DFT results

With LAK on r2SCAN geometries, we obtain for a Zn atom (neighbours O at 1.95, 1.96 and 1.97 Å; nearest metal Zn at 2.79 Å; 2.14 Å from the defect) at an O vacancy holding one H (charge 0; as H on metal; the missing O was bonded to 1 In and 2 Zn; nearest metals Zn at 1.8 Å, In at 1.9 Å, Zn at 2.1 Å, Zn at 2.5 Å and Zn at 3.2 Å) in reduced-density amorphous InGaZnO₄ (ρ = 5.24 g cm⁻³) (remark: not checked against measurements; a learned potential made the glass; the isotropic part lacks core polarization; this form is never the stable one in HSE06) a ⁶⁷Zn Fermi contact coupling constant of 22.0 MHz, a principal ⁶⁷Zn HFCC (smallest in magnitude) of 15.9 MHz, an intermediate-magnitude principal component of the zinc-67 hyperfine interaction of 18.8 MHz and a largest-magnitude principal component of the zinc-67 hyperfine interaction of 31.4 MHz.